Computed values

| formula | symmetry | functional | formation energy [eV/atom] |
|---|---|---|---|
| LiNa2BiCl6 | No. 146 | SevenNet-0+D3(BJ) (machine-learned potential) | -1.66 |